Simulation summary

| crystal | system | theory | remark | result |
|---|---|---|---|---|
| gas-phase ligand exchange between Al(C2H5)(CH3)Cl and Zn(C2H5)2 to form Al(C2H5)2Cl and Zn(C2H5)(CH3) | - | PW6B95-D3(BJ)//ωB97X-D3(BJ) | not checked against measurements | reaction enthalpy at 298 K -3.1 kJ/mol |
| gas-phase ligand exchange Pt(CH3)2(cod) + Al(N(CH3)2)3 → Pt(N(CH3)2)(CH3)(cod) + Al(N(CH3)2)2(CH3) | cod: 1,5-cyclooctadiene | r2SCAN-D4//ωB97X-D3(BJ) | not checked against measurements | reaction enthalpy at 298 K 73.5 kJ/mol |
| the gas-phase ligand exchange Cu(dmap)2 + Zn(C2H5)2 → Cu(C2H5)(dmap) + Zn(C2H5)(dmap) | dmap: 1-dimethylamino-2-propoxide | ωB97M-V//ωB97X-D3(BJ) | not checked against measurements | reaction enthalpy at 298 K 44.8 kJ/mol; Gibbs energy of reaction at 100 °C and 1 bar 39.6 kJ/mol; Gibbs energy of reaction at 200 °C and 1 bar 38.0 kJ/mol; Gibbs energy of reaction at 300 °C and 1 bar 36.4 kJ/mol; Gibbs energy of reaction at 400 °C and 1 bar 34.7 kJ/mol |
| the gas-phase ligand exchange SiH2ClCH3 + BH3 → SiH3Cl + BH2CH3 | - | ωB97M-V//ωB97X-D3(BJ) | not checked against measurements | reaction enthalpy at 298 K -3.7 kJ/mol; Gibbs energy of reaction at 100 °C and 1 bar -8.3 kJ/mol; Gibbs energy of reaction at 200 °C and 1 bar -9.4 kJ/mol; Gibbs energy of reaction at 300 °C and 1 bar -10.5 kJ/mol; Gibbs energy of reaction at 400 °C and 1 bar -11.5 kJ/mol |